DFT-r2SCAN run on AsO3Sc (C2/c, no. 15) finished: mean on-site interatomic force constant (IFC) for Sc = 230 N/m, mean on-site interatomic force constant (IFC) for As = 367 N/m, mean on-site interatomic force constant (IFC) for O = 203 N/m
DFT-r2SCAN run on YScS3 (Pnma) finished: mean on-site interatomic force constant (IFC) for Y = 111 N/m, mean on-site interatomic force constant (IFC) for Sc = 131 N/m, mean on-site interatomic force constant (IFC) for S = 113 N/m